Q: What does G0W0@ωB97X-D3(BJ)//ωB97X-D3(BJ) give for gaseous InMe2(NiPr2) (name: (diisopropylamido)dimethylindium) (remark: not checked against measurements)?
A: The binding energy of occupied level 20, counted from the highest, with levels of like energy grouped is 23.8 eV, the binding energy of occupied level 21, counted from the highest, with levels of like energy grouped is 24.6 eV and the binding energy of occupied level 22, counted from the highest, with levels of like energy grouped is 27.0 eV.

Q: What does G0W0@ωB97X-D3(BJ)//ωB97X-D3(BJ) give for gaseous ZnMe(OCH2CF3) (name: methyl(2,2,2-trifluoroethoxo)zinc) (remark: not checked against measurements)?
A: The binding energy of occupied level 20, counted from the highest, with levels of like energy grouped is 30.6 eV, the binding energy of occupied level 21, counted from the highest, with levels of like energy grouped is 38.3 eV and the binding energy of occupied level 22, counted from the highest, with levels of like energy grouped is 40.9 eV.

Q: What does G0W0@ωB97X-D3(BJ)//ωB97X-D3(BJ) give for gaseous SnCl3(NiPr2) (name: trichloro(diisopropylamido)tin) (remark: not checked against measurements)?
A: The binding energy of occupied level 20, counted from the highest, with levels of like energy grouped is 18.8 eV, the binding energy of occupied level 21, counted from the highest, with levels of like energy grouped is 20.3 eV, the binding energy of occupied level 22, counted from the highest, with levels of like energy grouped is 22.7 eV, the binding energy of occupied level 23, counted from the highest, with levels of like energy grouped is 23.5 eV, the binding energy of occupied level 24, counted from the highest, with levels of like energy grouped is 24.7 eV and the binding energy of occupied level 25, counted from the highest, with levels of like energy grouped is 24.9 eV.